Computed values

| Formula | Theory | Result |
|---|---|---|
| isolated aluminum atom adsorbed on pristine monoclinic HfO2(-111) | r2SCAN+rVV10 | distance to the nearest O atom (at its lowest site) 1.91 Å; height above the clean surface's outermost atom (at its lowest site) 0.82 Å; Bader charge (at its lowest site) 0.88 e; magnitude of its Hirshfeld spin moment (at its lowest site) 0.52 μB |
| a single Al adatom on bare RuO2(110) | rev-vdW-DF2 | distance to the nearest O atom (at its lowest site) 1.83 Å; height above the clean surface's outermost atom (at its lowest site) 0.82 Å; Bader charge (at its lowest site) 1.79 e; magnitude of its Hirshfeld spin moment (at its lowest site) 0.54 μB |
| single Zn adatom on uncoated MgO(100) | r2SCAN+rVV10 | distance to the nearest O atom (at the easiest hop's saddle) 3.18 Å; height above the clean surface's outermost atom (at the easiest hop's saddle) 2.82 Å; Bader charge (at the easiest hop's saddle) -0.02 e; magnitude of its Hirshfeld spin moment (at the easiest hop's saddle) 0.00 μB |